First-principles data

4H-silver (P63/mmc), (10-10)-oriented single crystal, current in the (10-10) plane at 90° to [-12-10], completely diffuse boundary scattering at the surfaces by r²SCAN + a Boltzmann size-effect model (remark: not checked against measurements) -> electrical resistivity at T = 295 K for a square cross-section interconnect line with 5 nm width 24.1 μΩ-cm, electrical resistivity at T = 295 K for a square cross-section interconnect line with 10 nm width 12.8 μΩ-cm, electrical resistivity at T = 295 K for a square cross-section interconnect line with 20 nm width 7.13 μΩ-cm
ML WS2 atop polar ML CuGaP2Se6, 2×2/1×1 stacking, polar layer strained to match, polarization pointing toward WS2 on its Cu side by r²SCAN+rVV10 (remark: not checked against measurements) -> conduction band offset of WS2 relative to the polar layer 0.433 eV, lowest conduction-band energy of WS2 referred to the vacuum on the polar-layer side of the heterostructure -4.289 eV
gas-phase protolysis Rh(EtCp)(CO)2 + HI → RhI(CO)2 + EtCpH, EtCpH: 1-ethylcyclopentadiene by r²SCAN-D4//ωB97X-D3(BJ) (remark: the same calculation in ωB97M-V missed its lab check on transition metals' reaction enthalpies) -> heat of reaction ΔH at 298 K 72.1 kJ mol⁻¹
SiH2SiH2 adsorbed on Co/Si-terminated CoSi(100) precovered with 12.8 Si per nm², 1.17 nm² cell by rev-vdW-DF2 (remark: the surface itself rearranges) -> d_min(Si_ads-Si_surf) 2.35 Å, internal Si-H bond length of the adsorbate 1.50 Å, d(Si–Si) in the adsorbate 2.37 Å
reaction cymene* → cyclo[C(CH(CH2)(CH3))CHCHC(CH3)CHCH]* + H* on Ru(10-15), cymene: p-cymene by rev-vdW-DF2 (remark: this method missed its lab check) -> forward activation barrier from the adsorbed reactant 0.42 eV, ETS relative to the gas-phase reactant -2.48 eV
α-cristobalite SiO2(101) with 4.9 single silanols per nm², reaction O-H* + Si2H6 → O-SiH3* + SiH4 (first ligand exchange), 1.63 nm² cell by rev-vdW-DF2//r²SCAN+rVV10 (remark: not checked against measurements) -> adsorption energy of the reactant before it reacts (negative values mean binding) -0.31 eV, E(separated products) − E(separated reactants) -0.94 eV, reaction energy excluding product desorption (separated reactants to adsorbed products) -1.15 eV, desorption energy of the gaseous product 0.21 eV
reaction Mo(C6H6)2(g) + 2 SiH3CH3(g) → MoSi2(s) + 2 C6H6(g) + C2H2(g) + 5 H2(g) by ωB97M-V with measured sublimation enthalpies and rev-vdW-DF2's formation energy of the solid (remark: this method missed its lab check) -> ΔH_rxn(298 K) -0.13 eV
a-InGaZnO4 (low density, 4.75 g/cc), Ga atom (bonded to 5 O; 3.87 Å from the defect) at interstitial H (charge +1; as a hydroxyl; nearest metals Zn at 2.5 Å, In at 2.6 Å, Zn at 2.6 Å, In at 2.8 Å and In at 3.0 Å) by LAK on r²SCAN geometries (remark: such values missed their lab check; a learned potential made the glass) -> ⁷¹Ga quadrupole coupling constant (C_Q) 7.1 MHz
CrB-type YSi (Cmcm), (110) top surface, current in that plane and perpendicular to [001], single crystal with fully diffuse surfaces by r²SCAN + a Boltzmann size-effect model (remark: not checked against measurements; its bulk resistivity comes from a calculation that missed its lab check) -> thin-film resistivity at 295 K and 5 nm thickness 69.3 μΩ-cm, thin-film resistivity at 295 K and 10 nm thickness 56.3 μΩ-cm, thin-film resistivity at 295 K and 20 nm thickness 49.6 μΩ-cm
copper dialuminide (CuAl2) (I4/mcm), Cl bound to the Cu vacancy, Cl adjacent to 4 Al and 2 Cu, one Al_Cu antisite formed by Al vacating its own site by r2SCAN (remark: not checked against measurements) -> interstitial Cl–vacancy binding energy without zero-point correction (positive = attractive) 0.73 eV, E_bind(Cl_i–vacancy) incl. ZPE (attraction positive) 0.73 eV
third transition state in the aqueous cleavage of the Si-Si bond of SiH(SiH3)(OH)-SiH3 (a cluster model of silicon) by OH⁻, 3 further explicit waters, etchant at 1 mol/L, associative path; at this point: H transfer by B3LYP-D4/C-PCM -> d(Si–Si) for the bond to the leaving group 4.065 Å, magnitude of the imaginary frequency ν‡ 1065 cm^-1
the reactant complex of the gas-phase oxidative addition RhCl(PF3)2 + SiH2Cl2 → Rh(SiH2Cl)Cl2(PF3)2, singlet by ωB97M-V//ωB97X-D3(BJ) (remark: not checked against measurements) -> relative enthalpy ΔH at 298 K (isolated reactants taken as zero) -75.5 kJ mol⁻¹
Rh-for-W substitution in amorphous W4N, sample mean, one value per site by RPBE on r²SCAN geometries (remark: not checked against measurements; a learned potential made the glass) -> substitutional formation energy referenced to bulk Rh and bulk W -0.24 eV
amorphous indium gallium oxide (In:Ga = 1:2 in atomic ratio) with interstitial oxygen, EF = Ec, μ = ½E(O2), O_a–O_b peroxo species when q = 0, r(O_a–Ga) = 1.88, 2.12 Å, r(O_b–Ga) = 2.00, 2.01 Å by HSE06 (relaxed in HSE06) (remark: a learned potential made the glass; not checked against measurements, and a related check on crystals missed; one site in one model; includes a lasting rearrangement of the glass) -> energy of formation for charge state -1 -0.45 eV, energy of formation for charge state -2 -2.01 eV
S substituting for Si at the metastable form of the coincidence interface of tetragonal MoSi2(110) with O-terminated α-quartz SiO2(0001), solute on an Si site, 0.8 Å from the interface, 1.59 nm²/solute, 9:7 matched surface cells, rotated 19°, SiO2 strained by 4.4%/4% by r2SCAN (remark: not checked against measurements; an idealized interface, with no sites tried inside the SiO2; the partner has distorted; the clean interface may be only metastable; the host has moments that may be an artifact; the solute relaxes over 1 Å off that site) -> ΔE_seg from a substitutional site in bulk MoSi2 (negative = attractive) -1.85 eV
bixbyite indium oxide, magnesium atom occupying an indium lattice site, charge +1, spin 1, on the In site with 6 O at a mean 2.19 Å, about C1 symmetry, nucleus: O with 1 Mg at 2.20 Å and 2 In at 2.20 to 2.30 Å, with the most spin by DD-PBE0 on HSE06 geometries (remark: a lower, rearranged state exists) -> a_iso(¹⁷O) -19.9 MHz, anisotropic ¹⁷O hyperfine coupling constant b (A∥ = a + 2b) -58.7 MHz, ¹⁷O NQCC -13.9 MHz, net unpaired spin inside the atomic Voronoi polyhedron 0.790 electrons
3C-SiC (F-43m), Se on C's site, charge +1, 1 unpaired electron, no free-carrier scattering by HSE06 (partly with r²SCAN force constants) + T-matrix and Boltzmann transport (remark: the same calculation in r2SCAN missed its lab check on dopants that give free carriers; the defect's scattering is probably a little low; leaves out scattering by the defect's spin or reorientation; may not be converged in the phonon mesh) -> kL (300 K, defect conc. 1e17 cm⁻³) 537 W/mK, phonon thermal conductivity at 300 K and a defect density of 1 × 10¹⁸ cm⁻³ 511 W/mK, phonon thermal conductivity at 300 K and a defect density of 1 × 10¹⁹ cm⁻³ 406 W/mK, 300 K lattice thermal conductivity at a defect density of 1E20 cm-3 221 W/mK
fluorosilicate glass (SiOF) with 7% F (modelled as Si36F8O68), reaction Si-O + NH3 → Si-NH2 + H-O of one molecule with one Si-O bond, at one 1.61 Å bond picked for a low transition state, with the attacked Si bonded to 1 F and 3 O, and the leaving O to 2 Si at an angle of 135° to the bond by rev-vdW-DF2 on r²SCAN+rVV10 geometries (remark: barely checked against measurements; the glass is a bond-switching model; probably about 0.2 eV too low, to judge by coupled cluster on molecules) -> TS energy (relative to the isolated molecule and bare glass) 0.62 eV
heavily doped GaAs (F-43m) with 3.7% substitution of Ga by Be ([Be] = 8.1×10²⁰ cm⁻³), periodic neutral impurities, r2SCAN lattice of the undoped host, spin-orbit coupling neglected by r2SCAN (remark: the same calculation in HSE06 missed its lab check) -> increase in the optical gap ΔEg,opt (undoped host, rigid bands, equal hole density) 0.471 eV, plasma effective mass of holes (undoped host, rigid bands, same carrier density) 0.413 m_e, unscreened intraband plasma energy ħω_p of the dopant-free host with the Fermi level rigidly shifted to the same hole density 1.65 eV
isolated neutral Ca–Ba diatomic system, lowest state found, referenced to the free atoms by scalar-relativistic CCSD(T) (remark: not checked against measurements) -> potential energy of interaction with the atoms 1 Å apart 194.8 eV, potential energy of interaction with the atoms 1.1 Å apart 133.8 eV, potential energy of interaction with the atoms 1.2 Å apart 93.24 eV, potential energy of interaction with the atoms 1.3 Å apart 67.20 eV, potential energy of interaction with the atoms 1.4 Å apart 48.72 eV, potential energy of interaction with the atoms 1.5 Å apart 35.64 eV
polar orthorhombic HfO2 whose cation sites are 12.5% Y and 6.25% Ge, with 3.12% of the O sites vacant to compensate, σ = 0, Hf26Y4Ge2O62 SQS (one configuration), lowest path found for P reversal of 32 f.u., no constraint on the path by PBEsol (remark: not checked against measurements) -> energy barrier for polarization reversal 19.9 meV per formula unit
SiO2 on strained Si0.75Ge0.25(001) lattice-matched in plane to Si, O atom (bonded to 1 H at 0.96 Å and 1 Si at 1.61 Å with an angle of 121°; 5.3 Å into the amorphous SiO2 from the interface) in a stack by HSE06 ΔSCF (remark: atoms' shifts narrowly missed their lab check; one small model of the interface; the alloy is an ordered stand-in) -> O 1s core-electron binding energy shift (ΔCEBE), with the a-SiO2 interior average set to zero -0.17 eV
monoclinic HfO2(010) between W(110) electrodes, mean line of the regular Hf atoms 3 to 5.5 Å from the metal in the monoclinic HfO2(010) in a stack by PBEsol on r²SCAN geometries (remark: one small model of the interface; the frozen core made Hf's shifts 21% too large in test molecules) -> atom-to-atom standard deviation σ of the Hf 4f chemical shift (initial state) 0.19 eV
isolated slab with 6 metal-atom layers built from bulk P42/nmc HfO2 in the (110) orientation, hkl in the 3.6 × 3.6 × 5.2 Å cell setting, 1 H2O/26 Å² adsorbed on each face by r²SCAN+rVV10 (remark: not checked against measurements; it may have no barrier to the lower form; sensitive to the arrangement of H; only metastable; the k-mesh can miss a band edge) -> IE (higher-E_vac face) 6.87 eV, ionisation energy on the lower-vacuum-level side 6.84 eV, electron affinity (E_vac − EC), higher-E_vac face 2.26 eV, E_vac − E_CBM on the side where the vacuum level is lower 2.23 eV, computed energy band gap (counting any surface states) 4.61 eV
2D NbOCl2 (monolayer, NbOI2 prototype), at +4% strain along the metal-oxygen chain axis with the other axis held, uniform polarization reversal at fixed lattice by HSE06 on r²SCAN+rVV10 geometries (remark: not checked against measurements; not at this method's own saddle) -> switching barrier 248.93 meV per 8-atom cell
gaseous Mn(OAc)⁺, sextet, cation of: (acetato)manganese by ωB97X-D3(BJ) -> centre-to-ligand Mn–O distance 1.984 Å, O–Mn–O angle 67 degrees
CH3CHCCCH2* → CH3CCCCH2* + H* step on ruthenium/silicon-terminated CsCl-type RuSi(110) by harmonic transition-state theory on RPBE//rev-vdW-DF2 -> log10(k1/s⁻¹), forward step, T = 200 °C 1.4, log10(k1/s⁻¹), forward step, T = 300 °C 3.5, log10(k1/s⁻¹), forward step, T = 400 °C 4.9, lg(k_rev/s⁻¹) at 300 °C, site-normalised, unit coverages 11.0, log10 of the reactive sticking coefficient at 300 °C -8.2
NiSi (Pnma), dissolved Au, rich limits set by the pure elements or spontaneous vacancies, ignoring other compounds by optB86b-vdW on r²SCAN geometries (remark: not checked against measurements) -> activation energy for interstitial diffusion at equilibrium under Ni-rich conditions, referenced to the most stable site 3.99 eV, activation energy for interstitial diffusion at equilibrium under Si-rich conditions, referenced to the most stable site 3.70 eV
the intermediate in the aqueous cleavage of the Sc-O bond of ScF2(H2O)-OSc(OH)2(H2O) (a cluster model of Sc2O3) by F⁻, 3 further explicit waters, etchant at 1 mol/L, a path on which the metal first binds the new group; at this point: with the bond whole and a new group other than water on the metal by B3LYP-D4/C-PCM -> Sc–O distance to the leaving group 2.150 Å
O_i in a-In-Ga-Zn-O (In:Ga:Zn = 1:3:6), averaged across sites, EF at the CBM, relative to half the O2 energy by DD-PBE0 (remark: a learned potential made the glass; not checked against measurements, and a related check on crystals missed) -> energy of formation for charge state 0 0.94 eV, energy of formation for charge state -2 -2.32 eV
Al(CH3CH(CH2)CH3) adsorbed on Al/Co-terminated CoAl(110) by RPBE//rev-vdW-DF2 (remark: the same calculation in rev-vdW-DF2 missed its lab check) -> E_form (ref. Al(s), CH4(g), H2(g)) 1.93 eV
amorphous GeS2 network, reaction Ge-S + H2O → Ge-OH + H-S of one molecule with one Ge-S bond, one representative site, d(Ge–S) = 2.23 Å, ∠Ge–S–Ge = 109°, attacked Ge bound to 4 S, leaving S to 2 Ge by transition-state theory on r²SCAN+rVV10 (remark: not checked against measurements; a learned potential made the glass; other bonds change too; may be several orders of magnitude too high; includes the molecule's move from another atom, where it may react more easily; rough, as the saddle's unstable mode wasn't resolved; no tunnelling or back reaction) -> log10 of the rate constant in s⁻¹ from the pre-reaction complex at 25 °C -4.2